{"compound": "gas-phase dissociation SiMeBr2 → SiMeBr + Br", "method": "CCSD(T)//ωB97X-D3(BJ)", "remark": "not checked against measurements", "ΔE_diss(0 K) [eV]": 2.58}
{"compound": "Cl interstitial in amorphous Ga-Zn-O (Ga:Zn = 5:1)", "system": "charge -1, as a chloride ion, with Cl bonded to Ga at 2.42 Å, Zn at 2.52 Å", "method": "DFT-r2SCAN", "remark": "a learned potential made the glass", "highest harmonic wavenumber of the defect with the host atoms frozen [1/cm]": 279, "QTAIM charge of that Cl atom [e]": -0.68}
{"compound": "α-Al2O3", "space_group": "R-3c", "system": "vanadium (V, which isn't a vacancy) on Al's site", "method": "DD-RSH-CAM", "remark": "this method missed its lab check on levels", "full width at half maximum of the emission band at 300 K for hole capture at charge -1 [eV]": 0.81}
{"compound": "tetragonal CaPt2Ge2 (calcium platinum germanide)", "space_group": "P4/nmm, No. 129", "system": "r2SCAN-relaxed structure", "method": "DFT-PBEsol", "ρλ along the a axis at constant λ [×10⁻¹⁶ Ω m²]": 9.37, "resistivity–mean free path product for transport along c, constant-λ approximation [×10⁻¹⁶ Ω m²]": 84.9, "product of bulk resistivity and electron mean free path ρ0λ (constant λ, conductivity averaged over directions) [×10⁻¹⁶ Ω m²]": 13.3}
{"compound": "cleavage of the Ga(NH2)–F bond in gas-phase GaF(NH2)", "method": "r²SCAN-D4//ωB97X-D3(BJ)", "remark": "not checked against measurements", "ΔE_diss(0 K) [eV]": 3.68}
{"compound": "InGaZnO4 in the amorphous phase", "system": "O atom (neighbours Zn at 1.95 Å (which has 4 O), Zn at 1.99 Å (5 O), Zn at 2.07 Å (4 O), In at 2.08 Å (5 O)), defect-free, melt-quenched sample 5, broadened by 1 eV, energy scale aligned to the experimental peak of ZnO", "method": "r²SCAN with a full core hole", "remark": "not checked against measurements; a learned potential made the glass", "O K-edge XANES peak height (absolute cross section, peak 1 of 3) [Mb]": 1.02, "O K-edge XAS intensity at the top of peak 2 of 3 (as a cross section) [Mb]": 0.90, "oxygen K-edge X-ray absorption cross section at peak 3 of 3 [Mb]": 0.53}
{"compound": "gas-phase dissociative electron attachment e⁻ + 1,3-C4F6 → C2F3⁻ + C2F3", "system": "parent molecule: hexafluoro-1,3-butadiene", "method": "B2GP-PLYP-D3(BJ)//ωB97X-D3(BJ)", "remark": "not checked against measurements", "thermochemical threshold Eth(0 K) [eV]": 3.13}
{"compound": "OH-terminated m-HfO2(-111) (terminal OH: 2.3 nm⁻², bridging OH: 2.3 nm⁻²)", "system": "O atom (bonded to S, and to Hf of the surface; one of 2 alike) of intact adsorbed MeSO3H, adsorption density 0.76 nm⁻²", "method": "PBEsol ΔSCF on r²SCAN+rVV10 geometries", "remark": "its lab check passed, but had no case like this; at best metastable, as a reacted form is lower", "O 1s XPS peak position on a binding-energy scale zeroed at the adsorbate-free surface's vacuum level and calibrated with one measured line [eV]": 538.39, "O 1s binding energy shift relative to the substrate peak [eV]": 3.05}